Crystal  Symmetry  Case  Method  Remark  Result
phosphonium bromide (PH4Br)  #129  neutral hydrogen interstitial, 48-site supercell  rVV10  doubtful: differences from other cells or methods may come from unequal k-meshes, smearings or other settings  largest spin moment on one atom 0.529 μB
K5AuCl4  #12  (100) facet, thickness t = 12.9 Å  LDA  -  ionization energy 3.75 eV